First-principles data

Q: What does PBEsol give for Lu4FeCo3C4 (Pmmm, no. 47)?
A: The volume is 13.8 Å³/atom.

Task: estimate the r²SCAN+U result for Sr2CrOsO6 (C2/m, no. 12).
Answer: volume 12.3 Å³/atom